N on O's site in amorphous InGaZnO4, mean over 3 sites with 3 In + 1 Ga around the replaced O
functional: hybrid DFT (HSE06)
remark: a learned potential made the glass; not checked against measurements, and a related check on crystals missed; a single hole may be bound too weakly
(+1/0) level's depth below the conduction band minimum: 0.91 eV
(0/−1) level's depth below the conduction band minimum: 1.10 eV
(+1/0) level relative to the valence band maximum: 1.63 eV
(0/−1) level relative to the valence band maximum: 1.43 eV

densified a-SiO$_2$, reaction Si-O + HF → Si-F + H-O of one molecule with one Si-O bond, attack on Si bonded to 4 O, cleaving one typical 1.63 Å bond to O that bridges 2 Si at 131°
functional: r2SCAN+rVV10
remark: the glass is a bond-switching model
ZPE correction to the energy of the unreacted molecule next to the bond (relative to the free gas and bare glass): 0.08 eV
ZPVE contribution to the reaction energy ΔE$_r$ (w.r.t. the gas-phase reactant and guest-free glass): 0.10 eV